{"formula": "low-cristobalite SiO₂ (101) facet carrying trimethylsilyloxy groups at 2.4/nm² and OH at 2.4/nm²", "case": "surface C atom (bonded to 3 H, and to O of the adsorbate; 1.3 Å below the adsorbate-free surface's top heavy atom) beside reacted O2 (turned into CH3O2 (with CH3 from the slab, on Si)), at a coverage of 0.61/nm²", "xc": "PBEsol ΔSCF on r2SCAN+rVV10 geometries", "remark": "its lab check passed, but had no case like this; one of several forms of this termination; other products may be lower", "core-level C 1s binding energy (from the vacuum level of the adsorbate-free surface, calibrated to one measured line) [eV]": 291.37}
{"formula": "reaction H2* → 2 H* on Al-terminated RuAl(100) precovered with 7.4 Al per nm²", "case": "supercell area of 1.07 nm²", "xc": "rev-vdW-DF2", "remark": "not checked against measurements; a stray imaginary mode, so a lower structure may lie near", "reaction energy (each species adsorbed separately) [eV]": 0.09}
{"formula": "ZrB2", "sg": "P6/mmm", "case": "H migration by the interstitial mechanism, no tunneling, in the slowest direction, along [001]", "xc": "r2SCAN+rVV10 + harmonic transition-state theory on rescaled r2SCAN geometries and vibrations", "remark": "not checked against measurements", "log10 of the diffusivity in m²/s (100 °C)": -21.2, "log10 of the diffusivity in m²/s (400 °C)": -14.4, "log10 of the diffusivity in m²/s (800 °C)": -11.2, "activation energy of diffusion (Arrhenius slope at 400 °C) [eV]": 1.14, "log10 of the diffusion prefactor D0 in m²/s (400 °C)": -5.9}
{"formula": "non-crystalline Al₂O₃ with 7.2 surface OH groups per square nanometer", "case": "MoF6 adsorbed on a full inhibitor layer of ethanol (bound by EtOH + OH* → C2H5O* + H2O; 5.4 per nm²), surface cell area 1.11 nm²", "xc": "transition-state theory on r2SCAN+rVV10", "remark": "not checked against measurements; one patch of a glass that a learned potential made; the adsorbed precursor has a lower state, perhaps behind a barrier; the slab has a lower form; with estimated vibrations", "log10 of the rate constant of molecular desorption in s⁻¹ (250 °C)": 11.9}
{"formula": "[WO(HO₂)(H₂O₂)(O₂)(OH)] dissolved in water", "case": "roughly pentagonal bipyramidal, singlet, ligand bound by 3 O and 2 OH, protonated at O and coordinated O ×2; ligand, in any protonation state: peroxide", "xc": "B3LYP-D4/C-PCM with no outer waters", "highest harmonic wavenumber [cm-1]": 3777}
{"formula": "gas-phase reaction NCCHO → HCN + CO", "xc": "RPBE//PBE0-D3(BJ)", "remark": "not checked against measurements", "reaction enthalpy at 298 K [kJ/mol]": -10.2}
{"formula": "gas-phase dissociative electron attachment e⁻ + WEtCl5 → WEtCl4 + Cl⁻", "xc": "B2GP-PLYP-D3(BJ)//ωB97X-D3(BJ)", "remark": "not checked against measurements", "thermochemical threshold energy at 0 K [eV]": -1.40}
{"formula": "gaseous SiHEt", "case": "name: ethylhydridosilicon", "xc": "ωB97M-V without VV10//ωB97X-D3(BJ)", "remark": "not checked against measurements", "mean static electronic polarizability [Å³]": 8.88}